gaseous SiF2I2 (name: difluorodiiodosilane) was studied in r²SCAN-D4//ωB97X-D3(BJ) (remark: not checked against measurements), where its adiabatic electron affinity equals 1.53 eV and its anion vertical detachment energy equals 2.77 eV.

Within CCSD(T)//ωB97X-D3(BJ), gas-phase dissociative attachment (e + ZrF(OH)3 → OH + ZrF(OH)2⁻) (remark: not checked against measurements) is found to have a thermochemical threshold energy at 0 K of 4.87 eV.